## Pb2AsI (R3m), neutral I vacancy, 28-atom cell
r2SCAN results
mean outward shift of the defect site's first shell of neighbours: -0.067 Å
largest shift of a host atom: 0.194 Å

## MgHf₄InN₂ (P6̄m2, No. 187), neutral Hf-on-In antisite, 32-atom supercell
r2SCAN results
mean outward shift of the defect site's first shell of neighbours: 0.011 Å
largest shift of a host atom: 0.055 Å

## Hf3Pd4Bi2Sb2 (Fmm2), neutral Sb vacancy, 33-atom cell
r2SCAN results
mean outward shift of the defect site's first shell of neighbours: -0.064 Å
largest shift of a host atom: 0.121 Å

## Fe₂Co₃Ge (P3̄m1, No. 164), neutral Ge monovacancy, 36-atom supercell
r2SCAN results
mean outward shift of the defect site's first shell of neighbours: -0.025 Å
largest shift of a host atom: 0.035 Å

## La3P2S (P-3m1), neutral P vacancy, 54-atom cell
r2SCAN results
mean outward shift of the defect site's first shell of neighbours: 0.077 Å
largest shift of a host atom: 0.080 Å

## Ga₅Al₃AsSb₇ (Pmm2, No. 25), neutral Ga-on-Al antisite (site 3 of 3), 32-atom supercell
r2SCAN results
mean outward shift of the defect site's first shell of neighbours: 0.000 Å
largest shift of a host atom: 0.009 Å

## CaPb₄S₅ (I4/m, No. 87), neutral Ca-on-Pb antisite, 40-atom supercell
r2SCAN results
mean outward shift of the defect site's first shell of neighbours: -0.085 Å
largest shift of a host atom: 0.114 Å

## HfGa2 (Cmmm), neutral Hf-on-Ga antisite (site 3 of 3), 36-atom cell
r2SCAN results
mean outward shift of the defect site's first shell of neighbours: 0.018 Å
largest shift of a host atom: 0.122 Å

## Ta₂NbMo₃ (P4/mmm, No. 123), neutral Ta monovacancy, 24-atom supercell
r2SCAN results
mean outward shift of the defect site's first shell of neighbours: -0.029 Å
largest shift of a host atom: 0.033 Å

## Th2Zn17-type Y₂Co₁₇, neutral Y monovacancy, 38-atom supercell
r2SCAN results
mean outward shift of the defect site's first shell of neighbours: -0.025 Å
largest shift of a host atom: 0.069 Å

## Ga₄Se₃S (P6̄m2, No. 187), neutral Se monovacancy (site 1 of 3), 48-atom supercell
r2SCAN+D3(BJ) results
mean outward shift of the defect site's first shell of neighbours: -0.346 Å
largest shift of a host atom: 0.349 Å

## MgGa₁₂ (Im3̄, No. 204), neutral Ga-on-Mg antisite, 52-atom supercell
PBEsol results
remark: doubtful: the cell's symmetry or starting geometry may have kept it from a lower structure
mean outward shift of the defect site's first shell of neighbours: -0.006 Å
largest shift of a host atom: 0.009 Å